First-principles data

crystal; space group; case; theory; remark; result
Tl2CdGeO4; I-4; -; DD-RSH-CAM; -; theoretical band gap E_g 3.38 eV
Ti2TaMoC3; P-1; (010) plane strained biaxially by +1%; r2SCAN+D3(BJ)+SOC; -; theoretical band gap E_g 0.00 eV
Ga3B3N4P2; P3m1; -; rev-vdW-DF2; -; N(E) within ~0.4 eV of E_F 0.101 states/eV per atom
CrPt; P4/mmm; -2% [001] uniaxial strain; PET-OMat-S (machine-learned potential); -; "strain energy 2.295 meV per atom; tension-positive uniaxial stress -2.704 GPa"
HfSn2S5Se; Cm; pressurized to 0.5 GPa; r2SCAN+rVV10; -; electron band mass 0.89 m_0
antiperovskite Cu4N; -; -; r2SCAN; -; bulk modulus B 159 GPa
HgGeTe; Pmn21; on the lattice of HgGeSe; r2SCAN; doubtful: it relaxed to a cell whose proportions differ from the given one's by over 8%; N(E) within ~0.2 eV of E_F 0.218 states/eV per atom
CdZn4Se5; I-4m2; on the lattice of PbZn4Se5; r2SCAN; -; directional harmonic mean hole mass ⟨1/m_h*⟩⁻¹ 0.259 m_0